Computed values

Crystal	Symmetry	Functional	Calculated band-gap energy [eV]
ordered Mg0.5Zn0.5S0.5Se0.5	R3m, No. 160	HSE06@PBE	2.98